## NiIr₂S₄ (space group Fd3̄m)
DFT-r2SCAN results
Bader partial charge averaged over Ni sites: 0.60 e
Bader partial charge averaged over Ir sites: 0.62 e
Bader partial charge averaged over S sites: -0.46 e

## NaZnF₄ (space group P2₁/c)
DFT-r2SCAN results
energy separation to the next valence band of the same spin: 0.00 eV
separation of the valence-band edges of the two spin channels: 0.03 eV

## Bi₄Cu₃V₂O₁₄ (space group P1̄)
DFT-r2SCAN results
K/μ: 1.89
longitudinal elastic wave velocity (vl): 3.75 km s⁻¹
vt: 2.09 km s⁻¹
mean sound speed: 2.33 km s⁻¹
characteristic Debye temperature Θ: 291 K
amorphous limit of the lattice thermal conductivity: 0.78 W/m-K

## Ti₃Ni₁₂Sb (space group P4/mmm)
DFT-r2SCAN results
intraband plasma frequency: 1.76 eV
Fermi-surface rms average of vF: 1.79 ×10⁵ m/s
ρ·λ: 31.8 ×10⁻¹⁶ Ω m²
plasma frequency along the direction where it is lowest: 0.95 eV
ωp,max: 2.04 eV
ρλ product along the best axis: 23.6 ×10⁻¹⁶ Ω m²

## Tb₇MnI₁₂ (space group R3̄)
r2SCAN+rVV10 results
G-modulus: 14.7 GPa
Young's modulus: 36.2 GPa
Poisson's ratio ν: 0.23
mass density: 6.10 g/cc
incompressibility K: 22.0 GPa
universal anisotropy index A^U: 0.28

## Rb₂NaAlP₂ (space group Ibam)
r2SCAN+rVV10 shifted to the HSE06 gap results
computed onset energy in excess of the band gap Eg: 0.33 eV
direct optical absorption onset E_onset at 10 μm⁻¹: 2.98 eV
direct contribution to the absorption coefficient at 589 nm: 0.00 per μm
photovoltaic efficiency limit of a 0.5 μm film from direct optical transitions: 8.3 %

## Ba3Fe2TiO9 (space group P-3m1)
DFT-r2SCAN results
average iron spin moment with its induced spin polarisation included: 3.99 Bohr magnetons

## Pd₈As₂Se (space group C2/m)
DFT-r2SCAN results
density of states at the Fermi level: 0.53 per eV per atom